Simulation summary

When subsurface interstitial H under the Si/Ti-terminated C54-TiSi2(131) surface (axes a < b < c, the most weakly bound atom of an adsorbed layer of 9.5 H atoms/nm² (7 per cell), with the others left on the surface, most stable site 2.15 to 4.3 Å deep) is calculated with BEEF-vdW on rescaled rev-vdW-DF2 geometries (remark: the same calculation in rev-vdW-DF2 missed its lab check on pure metals), the energy with respect to surface-adsorbed H is 0.81 eV. When an In atom (neighbours O at 2.09, 2.15, 2.16 and 2.25 Å; H at 1.83 Å; nearest metal Ga at 3.21 Å; 1.83 Å from the defect) at interstitial H (charge -1; as H on metal; nearest metals In at 1.8 Å, In at 3.0 Å, Ga at 3.1 Å, Ga at 3.2 Å and Ga at 3.2 Å) in non-crystalline In–Ga–Zn oxide with [In]:[Ga]:[Zn] = 1:4:1 is calculated with r2SCAN (remark: not checked against measurements; a learned potential made the glass; usually not the lowest form at this charge; includes a lasting rearrangement of the glass; without the cell's charged background, about 0.2 eV higher per unit of positive charge; with the core hole its sign may differ), the In 1s XPS binding energy shift (initial-state approximation) referenced to the mean of all In sites in the defect-free film is -0.10 eV and the initial-state ΔBE(In 1s) vs. the same atom without the defect is -0.31 eV. We ran HSE06 ΔSCF on r2SCAN+rVV10 geometries on a Hf atom (in C16H41HfN4; bonded to 4 N, and to O of the surface) of reacted Hf(NEt2)4 (turned into C16H41HfN4 (with H from the slab, on O)) on Si(100)-(2×1), with one OH and one H on each dimer, and every OH on the same side of the row (coverage 0.42 per nm²) (remark: not checked against measurements; the surface is metastable, as it has a lower form; other products may be lower; less sure for a transition metal in a compound) and found that its core-level Hf 4f7/2 binding-energy shift (relative to Hf bonded to 4 N in gaseous Hf(NEt2)4) is 0.13 eV. When HfCp(NMe2)3 adsorbed on bare GaAs(110) (not dissociated, surface concentration 0.74E14 cm-2) is calculated with r2SCAN+rVV10, the shortest adsorbate–surface N–Ga distance is 2.05 Å, the largest Δd(Hf-N) on adsorption is 0.248 Å, the largest Δd(Hf-C) on adsorption is -0.046 Å and the largest Δd(C-N) on adsorption is 0.033 Å.